Computed values

| compound | symmetry | system | functional | remark | surface energy [J/m²] | expt. |
|---|---|---|---|---|---|---|
| 2H-copper aluminum dioxide(11-20) surface | - | 5.7 Å slab | WC | doubtful: it includes the strain energy of another functional's geometry | 1.66 | - |
| dititanium nitride(001) surface | I41/amd | 10.9 Å slab | RPBE | doubtful: it includes the strain energy of another functional's geometry | 1.61 | - |
| SnSiO4 | P-421m | (100) surface, 9.1 Å film | DFT (LDA) | - | 1.41 | - |
| ordered Mg0.5Zn0.5O(11-20) surface | P3m1 | 4.9 Å slab | WC | doubtful: it includes the strain energy of another functional's geometry | 1.41 | - |
| diiron trioxide(0001) surface | R-3c | 8.8 Å slab | MACE-MPA-0 (machine-learned potential) | - | 0.92 | Fe2O3 (haematite, R-3c): mean surface energy = 1.357 J/m² (surface free energy in vacuo) |
| FeB-type zirconium monosilicide(100) surface | - | 10.5 Å slab | DFT (PBEsol) | doubtful: it includes the strain energy of another functional's geometry | 2.63 | - |
| C40 tantalum digermanide(0001) surface | - | 11.2 Å slab | DFT (PBE) | doubtful: it includes the strain energy of another functional's geometry | 1.67 | - |
| InAlBi2 | R-3m | (11-20) surface, 6.4 Å film | DFT (LDA) | doubtful: it includes the strain energy of another functional's geometry | 0.59 | - |
| Si2CGe | Cm | (010) surface, 8.6 Å film | DFT (PBEsol) | - | 0.77 | - |
| NiAs-type SnCu(10-10) surface | P63/mmc | 7.1 Å slab | PET-OMAD-S (machine-learned potential) | - | 0.88 | - |
| Ni2Cu3Al5 | Cm | (010) surface, 6.0 Å film | DFT (r2SCAN) | - | 1.69 | - |
| CdHgSe2 | P3m1 | (11-20) surface, 4.4 Å film | r2SCAN+D4 | doubtful: it includes the strain energy of another functional's geometry | 0.28 | - |
| Co2PtNi2(11-20) surface | R3m | 3.9 Å slab | DFT (PBE) | doubtful: it includes the strain energy of another functional's geometry | 2.46 | - |
| La2Rh2Cd(100) surface | P4/mbm | 7.6 Å slab | DFT (r2SCAN) | doubtful: it includes the strain energy of another functional's geometry | 0.96 | - |
| tin(IV) oxide(0001) surface | P3221 | 10.6 Å slab | MACE-MPA-0 (machine-learned potential) | - | 0.35 | - |
| L12 lanthanum tristannide(111) surface | Pm-3m | 5.6 Å slab | DFT (PBEsol) | doubtful: it includes the strain energy of another functional's geometry | 0.69 | - |
| CCOC(100) surface | I4/mmm | 7.6 Å slab | DFT (LDA) | - | 0.94 | - |
| ordered Ga0.5Al0.5N(11-20) surface | R-3m | 5.8 Å slab | PET-OMAD-S (machine-learned potential) | - | 2.35 | - |
| nickel monosilicide(110) surface | Pmmn | 11.0 Å slab | MACE-MPA-0 (machine-learned potential) | doubtful | 1.17 | - |
| ordered Hf0.5Ti0.5Si(010) surface | Pmc21 | 5.1 Å slab | DFT (PBEsol) | - | 2.57 | - |
| phenacite-type trigermanium tetranitride(0001) surface | - | 6.2 Å slab | MACE-MPA-0 (machine-learned potential) | - | 1.68 | - |
| fcc cobalt metal(001) surface | - | 8.7 Å slab | MEAM (force field) | - | 2.28 | Co (Fm-3m): mean surface energy = 1.95 J/m² (solid-vapour, near melting point) |
| Al2Cu(100) surface | C2/m | 15.9 Å slab | DFT (PBEsol) | - | 1.27 | - |
| Mg2Ge3O8(100) surface | C2/m | 14.6 Å slab | DFT (PBEsol) | - | 0.85 | - |
| CoNi6(100) surface | C2/m | 14.9 Å slab | PET-OMat-S (machine-learned potential) | - | 2.33 | - |
| MgCd2ZnS4(010) surface | Cm | 6.0 Å slab | PBEsol+D3 | doubtful: it includes the strain energy of another functional's geometry | 0.69 | - |
| rock-salt titanium(IV) carbide(001) surface | - | 17.2 Å slab | DFT (r2SCAN) | - | 1.78 | TiC (Fm-3m): mean surface energy = 1.19 J/m² (polycrystal) |
| BiSb3SeTe5(010) surface | Cm | 4.3 Å slab | MACE-MPA-0+D3(BJ) (machine-learned potential) | - | 0.43 | - |
| ordered Ga0.4Al0.6(010) surface | Immm | 10.3 Å slab | PET-OMAD-S (machine-learned potential) | - | 0.82 | - |
| HfZrCN | R3m | (11-20) surface, 4.9 Å film | DFT (PBE) | doubtful: it includes the strain energy of another functional's geometry | 3.27 | - |
| RuCuAl4(11-20) surface | R-3m | 6.2 Å slab | DFT (PBE) | - | 1.33 | - |
| indium mononitride(110) surface | F-43m | 5.3 Å slab | DFT (PBE) | doubtful: it includes the strain energy of another functional's geometry | 1.35 | - |